TiNb3Mn4 (P4/mmm) by r²SCAN -> avg. Im ε_inter for λ from 800 to 2500 nm 19
CoPtSi4 (R-3m) by r²SCAN -> avg. Im ε_inter for λ from 800 to 2500 nm 27
La3Rh4Sn2 (C2/m) by r²SCAN -> avg. Im ε_inter for λ from 800 to 2500 nm 33
Ba2Mg3ZnSn4 (P-4m2) by r²SCAN -> avg. Im ε_inter for λ from 800 to 2500 nm 11